Simulation summary

Task: estimate the rev-vdW-DF2 result for Al(N(CH3)2)I adsorbed on Al-terminated θ-CuAl2(001).
Answer: shortest Al(adsorbate)–Al(surface) bond length 2.58 Å, d(N_ads–Al_surf), shortest 2.01 Å, adsorbate Al–N bond length 1.97 Å, adsorbate C–N bond length 1.49 Å and adsorbate Al–I bond length 2.54 Å

Q: What does rev-vdW-DF2 give for Al(CH3)2Cl2 adsorbed on the Al-terminated RuAl(100) surface?
A: The shortest Al(adsorbate)–Al(surface) bond length is 2.60 Å, the d(Al_ads–Ru_surf), shortest is 2.62 Å, the d(C_ads–Al_surf), shortest is 2.27 Å, the d(Cl_ads–Al_surf), shortest is 2.34 Å, the largest Al-C bond length inside the adsorbate is 2.15 Å and the largest Al-Cl bond length inside the adsorbate is 2.47 Å.

Q: What does rev-vdW-DF2 give for AlBrCl adsorbed on the Al/Sc-terminated Al3Sc(111) surface?
A: The shortest Al(adsorbate)–Al(surface) bond length is 2.66 Å, the d(Al_ads–Sc_surf), shortest is 2.96 Å, the d(Br_ads–Sc_surf), shortest is 2.81 Å, the adsorbate Al–Br bond length is 2.42 Å and the adsorbate Al–Cl bond length is 2.12 Å.

Q: What does rev-vdW-DF2 give for Al(CH3CH(CH2)CH3)2(N(CH3)2) adsorbed on Al-terminated Al3Ti(110)?
A: The shortest Al(adsorbate)–Al(surface) bond length is 2.95 Å, the d(N_ads–Al_surf), shortest is 2.00 Å, the adsorbate Al–C bond length is 2.02 Å, the maximum C-C bond length within the adsorbate is 1.54 Å, the adsorbate Al–N bond length is 2.02 Å and the adsorbate C–N bond length is 1.48 Å.

Task: estimate the rev-vdW-DF2 result for Al(CH3CH(CH2)CH3)2F adsorbed on Al-terminated γ-TiAl(110).
Answer: shortest Al(adsorbate)–Al(surface) bond length 2.69 Å, d(Al_ads–Ti_surf), shortest 2.95 Å, d(C_ads–Al_surf), shortest 2.39 Å, d(F_ads–Al_surf), shortest 1.86 Å, largest Al-C bond length inside the adsorbate 2.11 Å and maximum C-C bond length within the adsorbate 1.55 Å

Task: estimate the rev-vdW-DF2 result for Al(N(CH3)3) adsorbed on Al-terminated Al3Ta(110).
Answer: shortest Al(adsorbate)–Al(surface) bond length 2.70 Å, adsorbate Al–N bond length 2.25 Å and adsorbate C–N bond length 1.48 Å

Task: estimate the rev-vdW-DF2 result for [Al(N(CH3)2)3Cl] adsorbed on the CoAl(110) slab with both Al and Co in its terminating layer.
Answer: shortest Al(adsorbate)–Al(surface) bond length 2.94 Å, d(N_ads–Al_surf), shortest 2.10 Å, d(N_ads–Co_surf), shortest 2.12 Å, largest Al-N bond length inside the adsorbate 1.93 Å, adsorbate C–N bond length 1.49 Å and adsorbate Al–Cl bond length 2.18 Å

Q: What does rev-vdW-DF2 give for AlI3 on Al/Ni-terminated NiAl(110) at an initial Al adatom coverage of 12.8 × 10¹⁴ cm⁻² (0.94 nm² cell)?
A: The shortest Al(adsorbate)–Al(surface) bond length is 2.78 Å, the d(I_ads–Al_surf), shortest is 2.74 Å and the largest Al-I bond length inside the adsorbate is 2.78 Å.